Computed values

Formula  Symmetry  Theory  Remark  Energy of mixing ΔE_mix (reference states: MnAg3S4 and MnAu3S4, both in space group I-42m) [meV/atom]
MnAg2AuS4  I-42m  GGA-PBEsol  doubtful: the cell and its end members may not have kept one structure  -1.662
MnAgAu2S4  I-42m  GGA-PBEsol  doubtful: the cell and its end members may not have kept one structure  -4.523